- ordered LaGa0.8Al0.2 (P4/mmm, no. 123), neutral missing Ga atom (site 1 of 2), 40-atom supercell, referenced to the pure elements: r²SCAN+D4+SOC formation energy 1.40 eV